{"formula": "RuPdGa2", "sg": "Fm-3m", "case": "(110) surface, 8.5 Å film", "xc": "HSEsol", "density of states within about 0.2 eV of the Fermi level [states/eV per atom]": 0.330}